{"formula": "wurtzite GaN", "case": "H(i), charge 0, spin 1/2, about C3v symmetry, nucleus: Ga with 4 N at 1.95 Å, 3.97 Å from the atom with the most spin, mean of 3 alike", "xc": "HSE", "remark": "this charge is never the stable one; rough, as it's sensitive to the k-mesh; the isotropic part lacks core polarization", "gallium-69 hyperfine parameter along the principal axis of weakest coupling [MHz]": 4.73, "⁶⁹Ga principal hyperfine coupling constant (second largest in magnitude) [MHz]": 5.19, "⁶⁹Ga principal hyperfine coupling constant (largest in magnitude) [MHz]": 8.10}